DFT results

Q: What does DD-r2SCAN give for interstitial F in monoclinic ZrO2 in P21/c (net spin 2 μB at charge +1 and 1 μB at charge 0, in a metastable form at charge +1) (remark: the same atoms are lower as another defect; such values missed their lab check)?
A: The Eem^vert (e⁻ capture, initial q = +1) is 4.05 eV.

Task: estimate the HISS result for Bi replacing Si in β-Si3N4 (total magnetization (μB): 1 for q = 0, 0 for q = -1, metastable minimum for q = -1) (remark: one charge is never the lowest (negative U); such values missed their lab check).
Answer: Eem^vert (e⁻ capture, initial q = 0) 2.36 eV, vertical absorption energy for exciting an electron from the defect at charge -1 to the conduction band 4.26 eV, vertical optical emission energy, defect to valence band, charge -1 before capture 2.37 eV and Franck-Condon photoionization energy for hole release from charge 0 4.26 eV

Task: estimate the DD-r2SCAN result for Cu replacing Hf in monoclinic HfO2 (total magnetization (μB): 2 for q = -1, 1 for q = -2, metastable minimum for q = -2) (remark: the spin is unsure; such values missed their lab check).
Answer: Eem^vert (e⁻ capture, initial q = -1) 3.39 eV and vertical absorption energy for exciting an electron from the defect at charge -2 to the conduction band 5.40 eV

Task: estimate the DD-r2SCAN result for Zn on Al's site in wurtzite AlN in P63mc (net spin 1 μB at charge 0 and 0 μB at charge -1) (remark: such values missed their lab check).
Answer: Eem^vert (e⁻ capture, initial q = 0) 4.37 eV, vertical absorption energy for exciting an electron from the defect at charge -1 to the conduction band 5.94 eV, vertical optical emission energy, defect to valence band, charge -1 before capture 0.71 eV and Franck-Condon photoionization energy for hole release from charge 0 2.28 eV

Q: What does HISS give for N replacing O in beta-Ga2O3 in C2/m (4-coordinate O site, mean O–Ga bond length 2.01 Å, spin-only moments 1 μB (charge 0) and 0 μB (charge -1), charge 0 in a higher-lying local minimum) (remark: such values missed their lab check)?
A: The Eem^vert (e⁻ capture, initial q = 0) is 1.19 eV and the vertical absorption energy for exciting an electron from the defect at charge -1 to the conduction band is 4.43 eV.

Task: estimate the DD-r2SCAN result for Pd on Si's site in alpha-quartz SiO2 in P3221 (net spin 2 μB at charge 0 and 1 μB at charge -1, in a metastable form at charge -1) (remark: the spin is unsure; a lower state was found; such values missed their lab check).
Answer: Eem^vert (e⁻ capture, initial q = 0) 5.08 eV, vertical absorption energy for exciting an electron from the defect at charge -1 to the conduction band 7.53 eV, vertical optical emission energy, defect to valence band, charge -1 before capture 3.05 eV and Franck-Condon photoionization energy for hole release from charge 0 5.50 eV

Task: estimate the DD-r2SCAN result for C on Si's site next to Zn on Si's site in diamond cubic Si in Fd-3m (net spin 2 μB at charge 0 and 1 μB at charge -1) (remark: the spin is unsure; such values missed their lab check).
Answer: Eem^vert (e⁻ capture, initial q = 0) 0.67 eV, vertical absorption energy for exciting an electron from the defect at charge -1 to the conduction band 0.94 eV, vertical optical emission energy, defect to valence band, charge -1 before capture 0.21 eV and Franck-Condon photoionization energy for hole release from charge 0 0.48 eV

Q: What does r²SCAN give for N at an interstitial site in InGaZnO4 in P2/m (ordered cations, spin moment of 0 μB in the +3 charge state and 1 μB in the +2 charge state) (remark: a lower electronic state was found; an unsure charge correction; such energies were too low in their lab check)?
A: The Eem^vert (e⁻ capture, initial q = +3) is 0.49 eV and the Franck-Condon photoionization energy for hole release from charge +3 is 1.30 eV.

Task: estimate the DD-r2SCAN result for interstitial O in alpha-Al2O3 in R-3c (overall spin moment 2 μB when the defect charge is +2, 1 μB when it is +1) (remark: the same atoms are lower as another defect; the spin is unsure; such values missed their lab check).
Answer: Eem^vert (e⁻ capture, initial q = +2) 7.16 eV and Franck-Condon photoionization energy for hole release from charge +2 2.99 eV

Task: estimate the HISS result for Ru on a lattice site in C in Fd-3m (overall spin moment 1 μB when the defect charge is +1, 0 μB when it is 0) (remark: such values missed their lab check).
Answer: Eem^vert (e⁻ capture, initial q = +1) 5.54 eV, vertical absorption energy for exciting an electron from the defect at charge 0 to the conduction band 5.65 eV, vertical optical emission energy, defect to valence band, charge 0 before capture 0.37 eV and Franck-Condon photoionization energy for hole release from charge +1 0.47 eV

Q: What does DD-r2SCAN give for Cu replacing Hf in HfZrO4 in Pc (overall spin moment 3 μB when the defect charge is 0, 2 μB when it is -1) (remark: the same atoms are lower as another defect; the spin is unsure; such values missed their lab check)?
A: The Eem^vert (e⁻ capture, initial q = 0) is 3.61 eV and the vertical absorption energy for exciting an electron from the defect at charge -1 to the conduction band is 6.08 eV.

Q: What does r²SCAN give for Li replacing Ga in hexagonal GaN (overall spin moment 3 μB when the defect charge is +1, 2 μB when it is 0) (remark: the same atoms are lower as another defect; the spin is unsure; one charge would lose its carrier to a band; such energies were too low in their lab check)?
A: The Eem^vert (e⁻ capture, initial q = +1) is 2.26 eV and the Franck-Condon photoionization energy for hole release from charge +1 is 0.11 eV.

Q: What does DD-r2SCAN give for Be replacing C in 4H-SiC (cubic-like C lattice site (k), N↑ − N↓ = 0 at charge +2 and 1 at charge +1 (moments in μB), local-minimum but not lowest-energy structure at charge +1) (remark: it has rearranged away from the named sites; one charge is never the lowest (negative U); such values missed their lab check)?
A: The Eem^vert (e⁻ capture, initial q = +2) is 1.46 eV, the vertical absorption energy for exciting an electron from the defect at charge +1 to the conduction band is 2.52 eV, the vertical optical emission energy, defect to valence band, charge +1 before capture is 0.98 eV and the Franck-Condon photoionization energy for hole release from charge +2 is 2.04 eV.

Q: What does r²SCAN give for Ir at an interstitial site in zinc-blende GaAs (overall spin moment 1 μB when the defect charge is +2, 2 μB when it is +1) (remark: the spin is unsure; such energies were too low in their lab check)?
A: The Eem^vert (e⁻ capture, initial q = +2) is 0.78 eV, the vertical absorption energy for exciting an electron from the defect at charge +1 to the conduction band is 0.95 eV and the Franck-Condon photoionization energy for hole release from charge +2 is 0.18 eV.

Task: estimate the HISS result for Au on a lattice site in alpha-Ge (overall spin moment 1 μB when the defect charge is 0, 0 μB when it is -1) (remark: the spin is unsure; such values missed their lab check).
Answer: Eem^vert (e⁻ capture, initial q = 0) 0.65 eV, vertical absorption energy for exciting an electron from the defect at charge -1 to the conduction band 0.84 eV, vertical optical emission energy, defect to valence band, charge -1 before capture 0.23 eV and Franck-Condon photoionization energy for hole release from charge 0 0.41 eV

Q: What does HSE06 give for P replacing O in MgO in Fm-3m (overall spin moment 0 μB when the defect charge is +3, 1 μB when it is +2) (remark: it has rearranged away from the named sites; a lower electronic state was found; one charge is never the lowest (negative U); such energies were too low in their lab check)?
A: The Eem^vert (e⁻ capture, initial q = +3) is 1.15 eV and the Franck-Condon photoionization energy for hole release from charge +3 is 5.39 eV.